Simulation summary

When NiMnFeO4 (nickel manganese iron oxide) in Imma, #74 is calculated with r2SCAN+U, the ρ is 5.32 g/cc.
We ran r2SCAN on La3ZnGa in Fmmm and found that its ρ is 6.44 g/cc.
We ran r2SCAN+rVV10 on C10H16ClNO4 in P2_1/m, #11 and found that its ρ is 1.48 g/cc.
When C2H3ClCuN in Pnma, #62 is calculated with r2SCAN+rVV10, the ρ is 2.41 g/cc.